Simulation summary

SOGGA11 run on Be2CdZn2Se5 [R3m] (remark: doubtful: it includes the strain energy of another functional's geometry) finished: formation energy = -0.59 eV per atom